DFT results

We ran r2SCAN shifted to the HSE06 gap on Ag2F6Sr [P21/m] and found that its optical absorption edge at 1 μm⁻¹ (direct transitions only) is 2.97 eV, its calculated absorption onset relative to the band gap is 0.09 eV, its optical absorption edge at 10 μm⁻¹ (direct transitions only) is 2.97 eV, its direct absorption coefficient at 589 nm is 0.00 per μm and its photovoltaic efficiency limit of a 0.5 μm film from direct optical transitions is 4.8 %.

We ran r2SCAN+rVV10 shifted to the HSE06 gap on C19H18O [C2] and found that its optical absorption edge at 1 μm⁻¹ (direct transitions only) is 3.49 eV, its calculated absorption onset relative to the band gap is 0.00 eV, its optical absorption edge at 10 μm⁻¹ (direct transitions only) is 3.53 eV, its direct absorption coefficient at 589 nm is 0.00 per μm and its photovoltaic efficiency limit of a 0.5 μm film from direct optical transitions is 1.3 %.